When In₂GaAlAs₄ in Cm, #8 (using the In₂GaAlSb₄ cell parameters) is calculated with DFT-PBEsol, the lowest optical phonon frequency at Γ (imaginary shown as negative) is 55.40 cm-1.

When Ga8As7Sb in P-4m2 is calculated with r2SCANh, the calculated E_gap is 1.16 eV.

When Ta₃MoAl₂C₂ in P3m1, #156 is calculated with PET-OMAD-S (machine-learned potential) (remark: without LO-TO splitting), the highest Γ-point phonon frequency is 692 cm-1.

When Ga3B2NAs4 in R3m is calculated with PET-MAD-S 1.6 (machine-learned potential), the B0 is 103 GPa.